First-principles data

Compound & Space group & Case & Functional & Remark & Result \\
\hline
Pb$_{6}$SiSe$_{8}$ & F$\bar{4}$3m & - & GGA-PBEsol & doubtful & m$_{h}$* (harmonic average over directions) 0.706 mₑ \\
platinum pernitride & Pa$\bar{3}$ & biaxial ε$_{∥}$ = +0.8%, (001) plane & r²SCAN & doubtful & m$_{h}$* (harmonic average over directions) 0.247 mₑ \\
C$_{4}$H$_{6}$ & C2/m & - & r2SCAN+D3(BJ) & doubtful & m$_{h}$* (harmonic average over directions) 1.334 mₑ \\
VNO$_{5}$ & P4/nmm & - & rev-vdW-DF2 & - & m$_{h}$* (harmonic average over directions) 2.011 mₑ; 50th-percentile optical transition energy 4.682 eV \\